Computed values

## orthorhombic ZnSiN2 (space group Pna21), at 5 GPa
GGA-PBEsol results
enthalpy relative to the R3m structure: -313.2 meV/atom